Computed values

triclinic ordered Hf$_{0.25}$Zr$_{0.75}$O$_2$ (space group P-1), at 300 kelvin by r²SCAN -> frequency ω at which the normalized cumulative κ$_L$ reaches 50% 74 cm⁻¹, frequency ω at which the normalized cumulative κ$_L$ reaches 90% 276 cm⁻¹
NbAs2 (space group C2/m) by r²SCAN + SOC (remark: The undoped crystal's own electrons and holes change the coefficient by 10 μV/K or more up to 10²⁰ per cm³ at 300 K, up to 10²¹ at 600 K and up to 10²¹ at 900 K, and the second set's often at heavier doping and lower temperature too. Those values, of which some even have their sign reversed, hang on the overlap, and on giving electrons and holes the same relaxation time. r2SCAN can close a real gap. HSE06 gives these bands no gap) -> Seebeck coefficient along the maximum-conductivity direction at zero doping and T = 300 K -18 μV/K, Seebeck coefficient along the maximum-conductivity direction at zero doping and T = 600 K -38 μV/K, Seebeck coefficient along the maximum-conductivity direction at zero doping and T = 900 K -50 μV/K, intrinsic S at T = 300 K along the principal axis with the second-largest σ 9 μV/K, intrinsic S at T = 600 K along the principal axis with the second-largest σ -2 μV/K, intrinsic S at T = 900 K along the principal axis with the second-largest σ -10 μV/K